Calculated properties

Cu(iPr-amd) adsorbed on Al/Cu-terminated θ-CuAl2(101), iPr-amd: N,N'-diisopropylacetamidinate / r2SCAN+rVV10//rev-vdW-DF2 (remark: the same calculation in rev-vdW-DF2 missed its lab check on binding energies) / harmonic free energy of adsorption at 10 Pa (200 °C): -3.50 eV / harmonic free energy of adsorption at 10 Pa (300 °C): -3.17 eV / harmonic free energy of adsorption at 10 Pa (400 °C): -2.85 eV
CH2CHNH2 on the Co/Si-terminated (110) surface of CoSi2 / rev-vdW-DF2 (remark: this method missed its lab check on binding energies) / harmonic free energy of adsorption at 10 Pa (200 °C): -0.11 eV / harmonic free energy of adsorption at 10 Pa (300 °C): 0.18 eV / harmonic free energy of adsorption at 10 Pa (400 °C): 0.47 eV
Ni(iPr-dad)2 adsorbed on Al-terminated Ni2Al3(10-11), iPr-dad: 1,4-diisopropyl-1,4-diazabutadiene / optB88-vdW//rev-vdW-DF2 (remark: the same calculation in rev-vdW-DF2 missed its lab check on binding energies) / harmonic free energy of adsorption at 10 Pa (200 °C): -1.25 eV / harmonic free energy of adsorption at 10 Pa (300 °C): -0.94 eV / harmonic free energy of adsorption at 10 Pa (400 °C): -0.63 eV
SiI2 on a tetragonal MoSi2(110) surface terminated by both Mo and Si atoms / optB88-vdW//rev-vdW-DF2 (remark: the same calculation in rev-vdW-DF2 missed its lab check on binding energies; some starts fell apart, so it may be short-lived) / harmonic free energy of adsorption at 10 Pa (200 °C): -1.94 eV / harmonic free energy of adsorption at 10 Pa (300 °C): -1.67 eV / harmonic free energy of adsorption at 10 Pa (400 °C): -1.41 eV
Ni(iPr-dad)2 adsorbed on Al-terminated NiAl(100), iPr-dad: 1,4-diisopropyl-1,4-diazabutadiene / rev-vdW-DF2 (remark: this method missed its lab check on binding energies) / harmonic free energy of adsorption at 10 Pa (200 °C): -1.07 eV / harmonic free energy of adsorption at 10 Pa (300 °C): -0.73 eV / harmonic free energy of adsorption at 10 Pa (400 °C): -0.40 eV
AlH2(C5H7O2) at the Al/Ru-terminated RuAl (110) surface, acac: acetylacetonate / rev-vdW-DF2 (remark: this method missed its lab check on binding energies) / harmonic free energy of adsorption at 10 Pa (200 °C): -2.39 eV / harmonic free energy of adsorption at 10 Pa (300 °C): -2.11 eV / harmonic free energy of adsorption at 10 Pa (400 °C): -1.84 eV
Hf(N(CH3)2)3Cp adsorbed on Hf/N-terminated HfN(100) / rev-vdW-DF2 (remark: this method missed its lab check on binding energies; some starts fell apart, so it may be short-lived) / harmonic free energy of adsorption at 10 Pa (200 °C): -0.47 eV / harmonic free energy of adsorption at 10 Pa (300 °C): -0.10 eV / harmonic free energy of adsorption at 10 Pa (400 °C): 0.28 eV
Cu(Me-amd) adsorbed on Al/Cu-terminated η2-CuAl(001) (axes b < c < a), Me-amd: N,N'-dimethylacetamidinate / RPBE//rev-vdW-DF2 (remark: the same calculation in rev-vdW-DF2 missed its lab check on binding energies) / harmonic free energy of adsorption at 10 Pa (200 °C): -1.46 eV / harmonic free energy of adsorption at 10 Pa (300 °C): -1.14 eV / harmonic free energy of adsorption at 10 Pa (400 °C): -0.82 eV
cyclo[C(CHCH3)CHCHCHCH] adsorbed on Ni/Si-terminated NiSi(010) (axes b < a < c) / RPBE//rev-vdW-DF2 (remark: the same calculation in rev-vdW-DF2 missed its lab check on binding energies) / harmonic free energy of adsorption at 10 Pa (200 °C): 0.04 eV / harmonic free energy of adsorption at 10 Pa (300 °C): 0.36 eV / harmonic free energy of adsorption at 10 Pa (400 °C): 0.67 eV
SiH2I2 adsorbed on Si/Ti-terminated Ti5Si3(0001) / r2SCAN+rVV10//rev-vdW-DF2 (remark: the same calculation in rev-vdW-DF2 missed its lab check on binding energies; run without spin, with rev-vdW-DF2's change with spin added; the program warned about an electronic state; an adsorbate has partly split; some starts fell apart, so it may be short-lived) / harmonic free energy of adsorption at 10 Pa (200 °C): -1.89 eV / harmonic free energy of adsorption at 10 Pa (300 °C): -1.63 eV / harmonic free energy of adsorption at 10 Pa (400 °C): -1.36 eV
Zr(N(CH3)2)3Cp adsorbed on Si-terminated ZrSi2(021) (axes c < a < b) / rev-vdW-DF2 (remark: this method missed its lab check on binding energies) / harmonic free energy of adsorption at 10 Pa (200 °C): 0.32 eV / harmonic free energy of adsorption at 10 Pa (300 °C): 0.66 eV / harmonic free energy of adsorption at 10 Pa (400 °C): 0.99 eV
adsorbed IrF3 on Ir(100) / optB88-vdW//rev-vdW-DF2 (remark: the same calculation in rev-vdW-DF2 missed its lab check on binding energies) / harmonic free energy of adsorption at 10 Pa (200 °C): -3.03 eV / harmonic free energy of adsorption at 10 Pa (300 °C): -2.75 eV / harmonic free energy of adsorption at 10 Pa (400 °C): -2.46 eV